Simulation summary

| crystal | symmetry | case | functional | result |
|---|---|---|---|---|
| Al4 Mo1 | No. 87 | at the lattice parameters of CoAl4 | mBEEF | density of states within about 0.2 eV of the Fermi level 0.591 states/eV per atom |
| Cd1 K2 S3 Se1 Sn1 | No. 8 | - | PBEsol | volume 28.3 Å³ per atom |
| B2 In1 N6 Sc2 Y1 | No. 8 | - | r2SCAN | formation energy -1.04 eV per atom |
| L12 Cu3Ag | - | - | r2SCAN | electron-phonon coupling constant λ 0.160; electrons' mean free path at 300 K 31.79 nm |
| C1 Ge3 Pb1 Si3 | No. 25 | - | GFN1-xTB (tight binding) | lowest optical phonon at the zone centre (negative if imaginary) 53.96 cm⁻¹ |
| Au1 I2 Rb3 | No. 139 | - | r2SCAN+D3(BJ) | volume 46.7 Å³ per atom |
| Nb1 P1 Sb1 W1 | No. 44 | - | PBEsol | phonon-limited resistivity at 300 K 24.6 μΩ cm |
| Hg4 Pb1 Se1 Te4 | No. 160 | at the lattice parameters of CdHg4SeTe4 | r2SCAN | mean distance to the nearest neighbour 2.788 Å; mean distance from the Pb site to its 4 nearest neighbours 3.027 Å |